{"compound": "cubic MoOSe(001) surface", "space_group": "P213", "system": "5.6 Å thick film", "method": "PBEsol", "remark": "doubtful: the cells may differ in a second way, such as a distortion that only some of them made, so their differences needn't come from the stated change", "density of electronic states g(E) within roughly 0.2 eV on either side of the Fermi level [states/eV per atom]": 0.519}
{"compound": "NbMoS4", "space_group": "Cm", "system": "sheet, 2 layers", "method": "PBE+D3(BJ)", "density of electronic states g(E) within roughly 0.2 eV on either side of the Fermi level [states/eV per atom]": 0.496}
{"compound": "ScNbS2Se2", "space_group": "C2/m", "system": "sheet, 2 layers", "method": "PBE+D3(BJ)", "density of electronic states g(E) within roughly 0.2 eV on either side of the Fermi level [states/eV per atom]": 0.180}
{"compound": "HfC", "system": "(110) film, about 14 Å thick, with Ta for the outermost Hf", "method": "revPBE", "density of electronic states g(E) within roughly 0.2 eV on either side of the Fermi level [states/eV per atom]": 0.316}
{"compound": "α-Cl3Ti", "system": "freestanding sheet, 3-layer stack", "method": "LDA", "density of electronic states g(E) within roughly 0.2 eV on either side of the Fermi level [states/eV per atom]": 0.688, "electron spin polarization in an energy window around EF [%]": 96.27, "largest local spin magnetic moment μ_spin [μB]": 0.841}
{"compound": "monoclinic In3Sn(010) surface", "space_group": "Cm", "system": "5.5 Å thick film", "method": "PBE", "density of electronic states g(E) within roughly 0.2 eV on either side of the Fermi level [states/eV per atom]": 0.708}
{"compound": "cubic Mn", "space_group": "Fm-3m", "method": "WC", "remark": "doubtful", "density of electronic states g(E) within roughly 0.2 eV on either side of the Fermi level [states/eV per atom]": 1.477, "⟨vF⟩ [10⁵ m/s]": 4.014}
{"compound": "hcp Ir", "method": "r²SCAN", "density of electronic states g(E) within roughly 0.2 eV on either side of the Fermi level [states/eV per atom]": 1.156}